Calculated properties

r2SCAN+U predicts that Mg2ZnNiO4 (space group P2/m, #10) has a nearest neighbours (Mg–O) of 2.09 Å, a nearest neighbours (Ni–O) of 2.12 Å and a nearest neighbours (Zn–O) of 2.13 Å.
r2SCAN meta-GGA gives Co6NiRh (space group P-6m2) a nearest neighbours (Co–Co) of 2.42 Å, a nearest neighbours (Co–Ni) of 2.50 Å and a nearest neighbours (Co–Rh) of 2.52 Å.
r2SCAN meta-GGA gives MgGa2SnO6 (space group R3, #146) a nearest neighbours (Ga–O) of 1.91 Å, a nearest neighbours (Sn–O) of 2.03 Å and a nearest neighbours (Mg–O) of 2.04 Å.
r2SCAN meta-GGA predicts that NaAg2GaF6 (space group P21/c) has a nearest neighbours (Ga–F) of 1.89 Å, a nearest neighbours (Na–F) of 2.23 Å and a nearest neighbours (Ag–F) of 2.41 Å.